Computed values

Calculations on Ar bound to the Ni vacancy in trigonal Ni2Al3 (P-3m1, #164) with DFT (r2SCAN) (remark: not checked against measurements) yield a log10 of the vacancies per host atom needed to trap half of the Ar (100 °C) of -20.7, a log10 of the vacancies per host atom needed to trap half of the Ar (400 °C) of -11.9 and a log10 of the vacancies per host atom needed to trap half of the Ar (800 °C) of -7.8.